Calculations on As4 Mg2 Pb3 Sn1 (space group Pm, no. 6) with MACE-MPA-0 (machine-learned potential) yield a mean atomic volume of 26.6 Å³/atom.